Compound, Case, Functional, Remark, Result
aqueous cleavage of the Si-O bond of SiF3-OSO2OH (a cluster model of SiO2 in sulfuric acid) by F⁻, "3 further explicit waters, etchant at 1 mol/L, an alternative to the lowest path found, associative path", PBE0-D3(BJ)/SMD//B3LYP-D4, this method missed its lab check, Gibbs energy barrier at 25 °C (largest rise from the reactants or any minimum reached first) 23.1 kJ/mol
gas-phase dissociation AlH(NHMe)⁻ → Al(NHMe) + H⁻, -, ωB97M-V//ωB97X-D3(BJ), not checked against measurements, dissociation energy at 0 K 1.96 eV
Ba3Ti2O7 in the Ruddlesden-Popper structure, "(001) film at 0% biaxial strain, space group Fmm2, the ideal Ruddlesden-Popper cell's axes a ≤ b, single domain at 0 K and fixed strain", GGA-PBEsol, "the same calculation in r2SCAN+rVV10 missed its lab check; functionals disagree on how polar it is; the cell is polar, so this may be a frozen ferroelectric's response", lowest principal static permittivity 28.7; middle principal static permittivity 55.3; highest principal static permittivity 88.6
gas-phase reaction HfCpCl3 + Si(OCH3)(OSiH3)3 → Hf(CH3O)Cl3 + Si(OSiH3)3(cyclo[CHCHCHCHCH]), second reactant: a molecular model of a methoxy group; surface modeled: silica, ωB97M-V//ωB97X-D3(BJ), not checked against measurements, reaction enthalpy at 298 K 101.5 kJ/mol; Gibbs energy of reaction at 100 °C and 1 bar 106.5 kJ/mol; Gibbs energy of reaction at 200 °C and 1 bar 107.6 kJ/mol; Gibbs energy of reaction at 300 °C and 1 bar 108.6 kJ/mol; Gibbs energy of reaction at 400 °C and 1 bar 109.6 kJ/mol
amorphous InGaZnO4 of low density (5.53 g/cm³), "O atom (bonded to 3 In and 1 Ga; 3.10 Å from the defect) at an O vacancy holding one H (charge -1; as H on metal; the missing O was bonded to 4 In; nearest metals In at 1.9 Å, In at 2.0 Å, In at 2.5 Å, In at 2.7 Å and Ga at 3.6 Å)", LAK on r2SCAN geometries, "such values missed their lab check; a learned potential made the glass; metals trap two of the electrons, and in HSE06 such forms are almost never as stable as charge +1; includes a lasting rearrangement of the glass; the sign means little, as η is near 1", quadrupole coupling C_Q of ¹⁷O -1.91 MHz
surface decomposition of SiH3Br* to SiH3* + Br* on the Si termination of NbSi2(10-12), -, r2SCAN+rVV10//rev-vdW-DF2, the same calculation in rev-vdW-DF2 missed its lab check; it probably has a faster way to split, activation barrier from the adsorbed reactant 0.09 eV; energy of the transition state relative to the gas-phase reactant -0.94 eV
amorphous In-Ga-Zn oxide (In:Ga:Zn = 3:1:1), "O atom (neighbours Zn at 2.18 Å (which has 5 O), In at 2.18 Å (5 O), In at 2.19 Å (6 O), In at 2.41 Å (5 O); 3.36 Å from the defect) at an O vacancy holding one H (charge -1; as H on metal; the missing O was bonded to 3 In and 1 Ga; nearest metals Ga at 1.4 Å, In at 2.0 Å, In at 2.5 Å, In at 3.6 Å and Ga at 3.9 Å)", HSE06 on r2SCAN geometries, "such values missed their lab check; a learned potential made the glass; metals trap two of the electrons, and in HSE06 such forms are almost never as stable as charge +1", quadrupole coupling C_Q of ¹⁷O -3.10 MHz; field-gradient asymmetry η 0.26
single Ru adatom on the W(110) surface alloy with 25 at.% Mo in the outermost layer, -, GGA-PBEsol, the same calculation in r2SCAN+rVV10 missed its lab check on metal adatoms; the added element's arrangement is assumed, adsorption energy from the free atom (negative if bound) -7.595 eV
clean (111) facet of Cu, "dicarbonyl(methylcyclopentadienyl)(nitrosyl)molybdenum adsorbed, 0.88 nm² cell", r2SCAN+rVV10, -, shortest distance from the molecule's C to the surface's Cu 1.95 Å; shortest distance from the molecule's Mo to the surface's Cu 2.84 Å; elongation of the molecule's most stretched Mo-C bond on adsorption 8 %; net Bader charge of the adsorbed molecule -0.22 e
"substrate-free HfO2 film 5 cation layers thick, cut parallel to the (101) plane of the tetragonal P42/nmc crystal", "indexed on a 3.6 × 3.6 × 5.2 Å cell, with 4 × (O added as a peroxide) on each face per 45 Å² cell", r2SCAN+rVV10, "not checked against measurements; the film left that phase as it relaxed, and what it became depends on the search", mean bond length of peroxide O bound to 3 cations (at the face with the higher vacuum level) 2.17 Å; mean Bader charge of peroxide O bound to 3 cations (at the face with the higher vacuum level) -0.79 e
polar orthorhombic (Pca21) Hf0.5Zr0.5O2 with Be on 6.25% of the cation sites and compensating vacancies on 3.12% of the O sites, "stress-free, one quasi-random Hf15Zr15Be2O62 cell", GGA-PBEsol, not checked against measurements, lattice constant a 5.230 Å; lattice constant b 5.032 Å; lattice constant c 5.075 Å
gaseous AlMe2Cl(NH2Me), -, PBE0-D3(BJ), -, Al-C distance (centre to ligand) 1.961 Å; Al-Cl distance (centre to ligand) 2.170 Å; Al-N distance (centre to ligand) 2.041 Å; intrinsic atomic orbital charge on the central Al 1.05 e; Bader charge on the central Al 2.37 e
the reaction CH3C* → CH2C* + H* on Si/Ti-terminated Ti5Si3(0001), -, r2SCAN+rVV10//rev-vdW-DF2, "not checked against measurements; run without spin, with rev-vdW-DF2's change with spin added; the program warned about an electronic state", reaction energy (each species adsorbed separately) -0.80 eV
charge-compensated Lu-doped tetragonal ZrO2 (P42/nmc) with Lu on 6.25% of cation sites and vacancies on 1.56% of O sites, "clamped to the polar phase's (001) plane at -2% biaxial strain, in its own lowest orientation, one quasi-random Zr30Lu2O63 cell", GGA-PBEsol, not checked against measurements, mean optical permittivity 5.52
H3O⁺-mediated Ga–As bond hydrolysis in Ga(OH)2(H2O)–AsH2 (GaAs cluster model) in aqueous solution, "6 further explicit waters, etchant at 1 mol/L, hydrolysis", ωB97M-V/SMD//B3LYP-D4, "this method missed its lab check; the metal has fewer neighbors than in many solids, so may react far more easily than its film; the metal may hold too few waters; ωB97M-V's barriers on metals are below measured ones", gas-phase electronic part of the Gibbs energy barrier at 25 °C 130.3 kJ/mol; continuum solvation part of the Gibbs energy barrier at 25 °C -43.5 kJ/mol; zero-point part of the Gibbs energy barrier at 25 °C -10.4 kJ/mol; thermal enthalpy part of the Gibbs energy barrier at 25 °C -4.1 kJ/mol; entropic (-TΔS) part of the Gibbs energy barrier at 25 °C 8.8 kJ/mol
the gas-phase reaction ZrCl4(NHMe2) → ZrCl4 + HNMe2, -, CCSD(T)//PBE0-D3(BJ), not checked against measurements, bond dissociation enthalpy at 298 K 110.8 kJ/mol